Crystal; Theory; Remark; Result
In0.55Ga0.25Si0.2Ox glass; r2SCAN+rVV10; a learned potential made the glass; "density (d) 5.547 g/cm^3; tensile modulus 101 GPa; avg. CN of cations 5.04; mean bond length 2.012 Å; energy of formation -2.10 eV/atom"
Al0.38Hf0.35Ba0.27Ox glass; r2SCAN+rVV10; a learned potential made the glass; "density (d) 5.998 g/cm^3; tensile modulus 85.8 GPa; avg. CN of cations 5.73; mean bond length 2.257 Å; energy of formation -3.43 eV/atom"
silicon yttrium oxynitride glass (Si0.65Y0.35O0.661N0.776); r2SCAN+rVV10; a learned potential made the glass; "density (d) 3.793 g/cm^3; tensile modulus 135 GPa; avg. CN of cations 4.80; mean bond length 2.009 Å; energy of formation -2.23 eV/atom"
amorphous In77Sn17Ga6 oxide; r2SCAN+rVV10; a learned potential made the glass; "density (d) 6.805 g/cm^3; tensile modulus 108 GPa; avg. CN of cations 5.67; mean bond length 2.134 Å; energy of formation -1.80 eV/atom"
Se0.562Ge0.24Te0.198 glass; a learned potential; -; "mass per unit volume 4.342 g/cm^3; number of atoms per unit volume 30.04 atoms/nm³; average coordination number 2.504"
Ta0.91Te0.09Ox glass; r2SCAN+rVV10; a learned potential made the glass; "density (d) 7.149 g/cm^3; tensile modulus 82.5 GPa; avg. CN of cations 5.41; mean bond length 1.951 Å; energy of formation -2.87 eV/atom"
Fe0.68B0.16Si0.16 glass; r2SCAN meta-GGA; a learned potential made the glass; "density (d) 6.823 g/cm^3; average coordination number 12.0; mean bond length 2.477 Å; energy of formation -0.0638 eV/atom"
Fe0.67P0.18Si0.1Ni0.05 glass; r2SCAN meta-GGA; a learned potential made the glass; "density (d) 6.912 g/cm^3; average coordination number 12.0; mean bond length 2.544 Å; energy of formation -0.158 eV/atom"
Al0.63Hf0.37Ox glass; r2SCAN+rVV10; a learned potential made the glass; "density (d) 6.010 g/cm^3; tensile modulus 162 GPa; avg. CN of cations 5.29; mean bond length 1.944 Å; energy of formation -3.42 eV/atom"
Si0.54Al0.46Ox glass; r2SCAN+rVV10; a learned potential made the glass; "density (d) 2.588 g/cm^3; tensile modulus 83.7 GPa; avg. CN of cations 4.15; mean bond length 1.703 Å; energy of formation -3.02 eV/atom"
Zr0.61Y0.39 glass; r2SCAN meta-GGA; a learned potential made the glass; "density (d) 5.567 g/cm^3; average coordination number 12.1; mean bond length 3.344 Å; energy of formation 0.167 eV/atom"
Ta0.44Si0.37Hf0.19Ox glass; r2SCAN+rVV10; a learned potential made the glass; "density (d) 5.893 g/cm^3; tensile modulus 87.1 GPa; avg. CN of cations 5.00; mean bond length 1.872 Å; energy of formation -3.10 eV/atom"